Calculated properties

formula & space group & method & result \\
\hline
Hf2CoZn & P4/mmm, no. 123 & DFT-r2SCAN & optical reflectivity R at 450 nm 48 %; optical reflectivity R at 550 nm 50 %; optical reflectivity R at 633 nm 52 %; optical reflectivity R at 650 nm 51 % \\
RbOsBr6 & R-3m & r2SCAN+rVV10 & d_NN(Os–Br) 2.46 Å; d_NN(Rb–Br) 3.56 Å \\